Simulation summary

According to r²SCAN, Ni3PtGa2 (Cmmm) has a shear modulus μ of 66.4 GPa, a tensile modulus of 179 GPa, a Poisson coefficient of 0.35, a ρ_calc of 11.5 g/cm³, a bulk modulus −V(∂P/∂V) of 197 GPa and a universal anisotropy index (5G_V/GR + KV/KR − 6) of 0.62.
At the r²SCAN+rVV10 level, C₂₂H₁₈CoN₂O₁₀ (P1̄, No. 2) shows a m*h (∥ [011̄]) of 1.6 mₑ and a m* of holes at 8° from the a-axis of 24 mₑ.
At the r²SCAN level, YPdZnGe₂ (I4̄m2, No. 119) shows a computed energy gap of 0.00 eV.
At the r²SCAN level, PrCoAl4 (Pmma) shows a bulk modulus of 95 GPa.
According to r²SCAN, K₂LiGa₃F₁₂ (R3̄m, No. 166) has a closest Ga–F contact distance of 1.82 Å, a closest Li–F contact distance of 2.02 Å and a closest K–F contact distance of 2.82 Å.
At the r²SCAN+rVV10 level, Tl₄Pm₃YS₈ (R3̄m, No. 166) shows a me* (DOS) of 1.4 mₑ, a conduction band effective density of states Nc at room temperature of 4.1e+19 cm^-3, an energy separation between the two lowest conduction bands of 0.05 eV, an effective hole mass of 0.36 mₑ, a hole density-of-states effective mass of 0.38 mₑ and an effective valence band density of states (300 K) of 5.9e+18 cm^-3.
At the r²SCAN level, MgAl₄ (I4/m, No. 87) shows a shear modulus μ of 35.4 GPa, a tensile modulus of 92.2 GPa, a Poisson coefficient of 0.30, a ρ_calc of 2.58 g/cm³, a bulk modulus −V(∂P/∂V) of 77.2 GPa and a universal anisotropy index (5G_V/GR + KV/KR − 6) of 0.38.
At the r²SCAN level, Cs₂Al₂O₃F₂ (C2/m, No. 12) shows an E_f of -3.12 eV atom⁻¹.